ZnAg<sub>4</sub> (I4/m) by r2SCAN meta-GGA → interband ε<sub>2</sub> at 0.5 eV 38, interband ε<sub>2</sub> at 0.75 eV 7.6, interband ε<sub>2</sub> at 1 eV 2.9, interband ε<sub>2</sub> at 1.25 eV 1.4, interband ε<sub>2</sub> at 1.5 eV 0.86, interband ε<sub>2</sub> at 2 eV 0.59
Pd<sub>3</sub>La<sub>7</sub> (P6<sub>3</sub>mc) by r2SCAN meta-GGA → G 10.8 GPa, Young's modulus 29.8 GPa, Poisson's ratio (μ) 0.38, mass per unit volume 6.96 g cm⁻³, inverse volume compressibility 42.6 GPa, universal anisotropic index 0.52
SnLa<sub>3</sub>Sb (Cmmm) by r2SCAN+rVV10 → average Bader volume of La 28.6 Å^3, average Bader volume of Sn 39.8 Å^3, average Bader volume of Sb 40.0 Å^3
CaSrAs<sub>2</sub> (P-62m) by GW (G₀W₀@r2SCAN) → calculated minimum direct band gap 1.88 eV, quasiparticle weight at the valence band maximum 0.77, renormalisation factor Z at the conduction-band minimum 0.78, calculated band gap in the presence of spin-orbit coupling 0.95 eV, calculated direct gap E<sub>g</sub>,dir with spin-orbit coupling included 1.84 eV
Ag4In2Ga5 (Immm) by r2SCAN meta-GGA → 4d-projected electron count per Ag site in the occupied bands 9.7, centre of gravity of the occupied Ag 4d states with respect to the Fermi energy -5.45 eV, 5s-projected electron count per In site in the occupied bands 1.3, centre of gravity of the occupied In 5s states with respect to the Fermi energy -5.00 eV, 5p-projected electron count per In site in the occupied bands 1.9, centre of gravity of the occupied In 5p states with respect to the Fermi energy -3.71 eV
CoKRbO<sub>3</sub> (P2<sub>1</sub>/m) by r2SCAN+U → average Bader charge of Rb 0.84 e, average Bader charge of K 0.84 e, average Bader charge of Co 1.63 e, average Bader charge of O -1.10 e
In<sub>2</sub>Sr<sub>5</sub>Ge (I4/mcm) by r2SCAN meta-GGA → ρ × λ (worst axis) 110 ×10⁻¹⁶ Ω m², transport spin polarisation 5 %
Ir<sub>3</sub>Co<sub>3</sub>Mo<sub>2</sub> (P-6m2) by r2SCAN meta-GGA → formation enthalpy -0.15 eV atom⁻¹
FeSrN<sub>2</sub> (P-1) by r2SCAN meta-GGA → C<sub>24</sub> 6.4 GPa, C<sub>25</sub> -9.8 GPa, C<sub>26</sub> 4.0 GPa, C<sub>34</sub> 11.9 GPa, C<sub>35</sub> 3.0 GPa, C<sub>36</sub> -7.4 GPa
Ni<sub>2</sub>CeSi<sub>2</sub> (I4/mmm) by r2SCAN meta-GGA → electric field gradient V<sub>zz</sub> at Ni 0.51 ×10²¹ V/m², Ni quadrupolar asymmetry parameter η<sub>Q</sub> 0.00, magnitude of the Ni quadrupole coupling constant 2.02 MHz, position of the highest-frequency peak in the nickel NQR spectrum 1.01 MHz, electric field gradient V<sub>zz</sub> at Si 2.51 ×10²¹ V/m², Si quadrupolar asymmetry parameter η<sub>Q</sub> 0.00
TaTiLaO<sub>6</sub> (C2) by r2SCAN shifted to the HSE06 gap → refractive index (589 nm, nearly ⊥ bc plane) 2.06, index of refraction along b at a wavelength of 589 nm 2.15, index of refraction at 589 nm for light polarized 9° from the c-axis 2.17
Sn<sub>2</sub>Rh<sub>2</sub>La (I4/mmm) by r2SCAN meta-GGA → real permittivity ε′ at 633 nm 3.3, optical dielectric constant (imaginary part, 633 nm) 15